Computed values

Within DFT (r2SCAN), CsNa3U4Mo2O20 (P-1) is found to have an electron effective mass at 7° from the b axis of 21 m_e.
delafossite YCuO2 (R-3m) was studied in DFT (r2SCAN), where its in-plane electron effective mass m*_ab equals 0.66 m_e and its electron effective mass along the c axis equals 0.82 m_e.
Na4HgBr4 (I4/m) was studied in r²SCAN+rVV10, where its in-plane electron effective mass m*_ab equals 0.79 m_e and its electron effective mass along the c axis equals 1.0 m_e.
Ba4GeP4 (P42/nmc) was studied in r²SCAN+rVV10, where its in-plane electron effective mass m*_ab equals 0.54 m_e and its electron effective mass along the c axis equals 0.81 m_e.
Ba3MnRu2O9 (P-3m1) was studied in r²SCAN+U, where its in-plane electron effective mass m*_ab equals 4.5 m_e.
Bi(SeO3)Cl (Pnma) was studied in DFT (r2SCAN), where its electron effective mass along b equals 0.77 m_e, its electron effective mass along the c axis equals 1.2 m_e and its electron m* (∥ a) equals 1.6 m_e.
Within DFT (r2SCAN), Li2AsHS4 (Pmn21) is found to have an electron effective mass along the c axis of 0.61 m_e, an electron m* (∥ a) of 0.81 m_e and an electron effective mass along b of 2.1 m_e.
SrBeAsF (P4/nmm) was studied in DFT (r2SCAN), where its in-plane electron effective mass m*_ab equals 0.35 m_e and its electron effective mass along the c axis equals 2.3 m_e.
Rb2Ba3Br8 (C2/m) was studied in r²SCAN+rVV10, where its electron effective mass along b equals 0.42 m_e, its electron effective mass along the c axis equals 0.45 m_e and its effective mass of electrons normal to the (100) plane equals 0.50 m_e.
Rb2MgMnBr6 (R-3m) was studied in r²SCAN+U+rVV10, where its in-plane electron effective mass m*_ab equals 0.39 m_e and its electron effective mass along the c axis equals 1.6 m_e.
Y6NiSi2S14 (P3) was studied in DFT (r2SCAN), where its in-plane electron effective mass m*_ab equals 8.5 m_e and its electron effective mass along the c axis equals 4.8 m_e.
Within r²SCAN+rVV10, CH5N5O (Fdd2) is found to have an electron effective mass along the c axis of 2.5 m_e.
Tl3Ac2NpS6 (C2/m) was studied in r²SCAN+rVV10, where its effective mass of electrons at an angle of 6° to the crystallographic a axis equals 0.77 m_e, its electron effective mass along b equals 0.90 m_e and its effective electron mass at 6° to the ab-plane normal equals 2.2 m_e.
In2PoS4 (I4/m) was studied in r²SCAN+rVV10, where its in-plane electron effective mass m*_ab equals 0.37 m_e and its electron effective mass along the c axis equals 0.31 m_e.
Tl-1212 TlBa2PrCu2O7 was studied in DFT (r2SCAN), where its in-plane electron effective mass m*_ab equals 0.64 m_e.
Within r²SCAN+rVV10, C22H10N8PtS8 (P-1) is found to have an electron effective mass along [1−10] of 3.8 m_e.
Within DFT (r2SCAN), LiPdInF6 (P42nm) is found to have an electron effective mass along the c axis of 49 m_e.
Ba6Mg7F26 (Immm) was studied in DFT (r2SCAN), where its electron effective mass along the c axis equals 0.51 m_e, its electron effective mass along b equals 0.53 m_e and its electron m* (∥ a) equals 0.55 m_e.
La3AsS5Br2 (Cc) was studied in r²SCAN+rVV10, where its electron effective mass along b equals 1.5 m_e, its m_e* (18° from [10−1]) equals 2.4 m_e and its effective electron mass at 34° to the ab-plane normal equals 3.4 m_e.
Within r²SCAN+rVV10, C18H14N4O2S (P-1) is found to have an electron effective mass at 2° from the b axis of 4.2 m_e.
BiCuF6 (C2/m) was studied in r²SCAN+rVV10, where its CB effective mass m_e* at 2° from the a* direction equals 7.4 m_e, its effective electron mass at 2° to the c direction equals 11 m_e and its electron effective mass along b equals 14 m_e.
CuZn2AsO6 (C2/c) was studied in DFT (r2SCAN), where its electron effective mass along b equals 1.1 m_e, its effective electron mass at 14° to the c direction equals 4.1 m_e and its CB effective mass m_e* at 14° from the a* direction equals 15 m_e.
PbI2 (lead diiodide) (P63mc) was studied in r²SCAN+rVV10, where its in-plane electron effective mass m*_ab equals 0.27 m_e and its electron effective mass along the c axis equals 1.8 m_e.
KCr5Se8 (C2/m) was studied in DFT (r2SCAN), where its m_e* (21° from [101]) equals 0.90 m_e, its electron effective mass along b equals 1.9 m_e and its m_e* (18° from [10−1]) equals 7.3 m_e.
Within DFT (r2SCAN), AgCrO4 (P21/c) is found to have an electron effective mass along the c axis of 0.97 m_e, an electron effective mass along b of 2.6 m_e and an effective mass of electrons normal to the (100) plane of 48 m_e.
Within DFT (r2SCAN), AlSbO4 (I41md) is found to have an in-plane electron effective mass m*_ab of 0.36 m_e and an electron effective mass along the c axis of 0.30 m_e.
Na3PtGa3O8 (R-3m) was studied in DFT (r2SCAN), where its in-plane electron effective mass m*_ab equals 0.76 m_e and its electron effective mass along the c axis equals 1.8 m_e.
Within r²SCAN+rVV10, Cd(XeF2)(BF4)2 (P21/c) is found to have an electron effective mass along b of 1.5 m_e and an electron effective mass along the c axis of 3.1 m_e.
Within DFT (r2SCAN), Ag3BO3 (silver(I) orthoborate) (R-3c) is found to have an in-plane electron effective mass m*_ab of 0.55 m_e and an electron effective mass along the c axis of 0.72 m_e.
Within r²SCAN+rVV10, Li3VO4·8H2O (Pc) is found to have an effective electron mass at 17° to the c direction of 11 m_e, an electron effective mass along b of 29 m_e and a CB effective mass m_e* at 17° from the a* direction of 35 m_e.
C10H18N2S2 (C2/c) was studied in r²SCAN+rVV10, where its effective electron mass at 3° to the ab-plane normal equals 1.9 m_e, its effective mass of electrons at an angle of 3° to the crystallographic a axis equals 3.1 m_e and its electron effective mass along b equals 3.5 m_e.
Within r²SCAN+U, LiSrNiF6 (P-31c) is found to have an in-plane electron effective mass m*_ab of 41 m_e.